| compound | method | remark | result |
|---|---|---|---|
| bilayer TaPd2Te3 | r²SCAN+rVV10 | - | normal traction–separation stiffness 60.7 GPa/nm; shear stiffness per unit area 19.5 GPa/nm; z_min(upper-layer nuclei) − z_max(lower-layer nuclei) 2.96 Å |
| P-3m1 BaMg2As2 (0001) on top of Pm-3m SrTiO3 (100), lattice match 2 | r²SCAN+rVV10 | - | interface separation energy 1.45 J/m2; shortest interatomic distance across the interface 2.06 Å; interface dipole barrier 0.123 eV |
| Cmcm BaPd (010) on top of I-42d CuPN2 (101) | r²SCAN+rVV10 | - | shortest interatomic distance across the interface 2.43 Å; interface dipole barrier -2.82 eV |
| P6_3/mmc Mg (0001) on top of P4/nmm Ba2OTe (001) | r²SCAN+rVV10 | this method failed a lab check: work of separation | interface separation energy 0.374 J/m2 |